DFT results

1. NiPdF6 [R-3], (0001) surface, ending in half a plane of Ni over 3 F: r2SCAN+U filled surface states above valence top 1.12 eV, tensile surface stress averaged over directions -1.5 N/m
2. K4RuN6O12 [R-3, No. 148], (10-11) surface, terminated by O over KO: DFT-r2SCAN filled surface states above valence top 0.11 eV, tensile surface stress averaged over directions 0.3 N/m
3. InYBa2S5 [Cmc21, No. 36], (010) surface, terminated by S over InS: r2SCAN+rVV10 filled surface states above valence top 0.68 eV, tensile surface stress averaged over directions 0.5 N/m
4. ZnCN2 [I-42d, No. 122], (310) surface, terminated by Zn over N: DFT-r2SCAN filled surface states above valence top 0.88 eV, empty surface states below conduction bottom 0.43 eV, tensile surface stress averaged over directions -0.7 N/m
5. ScMoF6 [Fm-3m], (100) surface, ending in half a plane of F over ScMoF4 and 2 F: r2SCAN+U filled surface states above valence top 0.86 eV, tensile surface stress averaged over directions 0.5 N/m
6. half-Heusler IrHfSb, (100) surface, terminated by half a layer of Ir over HfSb: DFT-r2SCAN filled surface states above valence top 0.64 eV, empty surface states below conduction bottom 0.56 eV, tensile surface stress averaged over directions 1.1 N/m
7. monoclinic MnNiLa2O6, (111) surface, terminated by 2 O over 2 O and O: r2SCAN+U filled surface states above valence top 0.12 eV, empty surface states below conduction bottom 0.35 eV, tensile surface stress averaged over directions 1.1 N/m
8. Y2O2CN2 [P-3m1, No. 164], (01-11) surface, terminated by O over N: DFT-r2SCAN filled surface states above valence top 0.25 eV, tensile surface stress averaged over directions 1.5 N/m
9. Ga2Si2O7 [P21/c], (001) surface, ending in half a plane of O over GaO: DFT-r2SCAN filled surface states above valence top 1.32 eV, tensile surface stress averaged over directions 1.2 N/m
10. PtAsP [P213, No. 198], (110) surface, terminated by As over Pt2AsP: DFT-r2SCAN filled surface states above valence top 0.18 eV, empty surface states below conduction bottom 0.34 eV, tensile surface stress averaged over directions 1.5 N/m
11. Sc2C3N6 [R-3c, No. 167], (10-11) surface, terminated by CN2 over N: DFT-r2SCAN filled surface states above valence top 0.84 eV, tensile surface stress averaged over directions 0.2 N/m
12. Ta3GdO9 [P21/m, No. 11], (10-1) surface, terminated by Gd over 2 O: DFT-r2SCAN filled surface states above valence top 0.45 eV, tensile surface stress averaged over directions 1.3 N/m
13. CuBaO2 [Cmcm, No. 63], (111) surface, terminated by half a layer of Cu over O: DFT-r2SCAN filled surface states above valence top 0.16 eV, empty surface states below conduction bottom 0.28 eV, tensile surface stress averaged over directions 0.4 N/m
14. HgK4As2 [R-3m, No. 166], (10-14) surface, terminated by K over As: r2SCAN+rVV10 filled surface states above valence top 0.17 eV, tensile surface stress averaged over directions 0.3 N/m
15. Fe2MnCa3O8 [P21, No. 4], (100) surface, terminated by 2 O over O: r2SCAN+U filled surface states above valence top 0.42 eV, empty surface states below conduction bottom 0.43 eV, tensile surface stress averaged over directions 0.8 N/m
16. ScNa3F6 [P21/c, No. 14], (001) surface, terminated by NaF over F: DFT-r2SCAN filled surface states above valence top 0.25 eV, tensile surface stress averaged over directions 0.0 N/m